Computed values

| compound | case | method | remark | result |
|---|---|---|---|---|
| am-HfO<sub>2</sub> with a surface OH concentration of 6.7 per nm² | Cl atom (bonded to Hf; accepting an H bond from O; one of 3 alike) of intact adsorbed HfCl4, θ = 0.84 nm⁻² | PBEsol ΔSCF on r2SCAN+rVV10 geometries | not checked against measurements; one small patch, and a learned potential made the glass | Cl 2p3/2 binding energy shift relative to Cl bonded to Hf in gas-phase HfCl<sub>4</sub> -3.06 eV |
| bare α-Al<sub>2</sub>O<sub>3</sub> (0001) substrate | Cl atom (bonded to Al of the surface) of reacted NbCl5 (split into Cl4Nb (on Al and O) and Cl (on Al)), θ = 0.73 nm⁻² | PBEsol ΔSCF on r2SCAN+rVV10 geometries | not checked against measurements; other products may be lower | ΔBE(Cl 2p3/2) relative to the site-averaged value for Cl bonded to Nb in gas-phase NbCl<sub>5</sub> -2.78 eV |